With PBEsol on HSE06 geometries, we obtain for a cobalt dopant on a tin site (CoSn) in rutile tin dioxide (P4_2/mnm) (charge -1, spin 2, about D2h symmetry, nucleus: Co with 6 O at 2.01 to 2.04 Å, part of the defect and with the most spin) (remark: not checked against measurements) an e²Qq/h (⁵⁹Co) of 184 MHz.

With PBEsol on HSE06 geometries, we obtain for Co on Mg's site in MgO (Fm-3m) (charge -1, spin 1, about Oh symmetry, nucleus: Co with 6 O at 2.21 Å, part of the defect and with the most spin) (remark: not checked against measurements) an e²Qq/h (⁵⁹Co) of 0.00 MHz.